formula; functional; remark; migration barrier of the Mo self-interstitial [eV]
self-diffusion in the molybdenum crystal lattice; RPBE+D4; the same calculation in r2SCAN missed its lab check; 0.05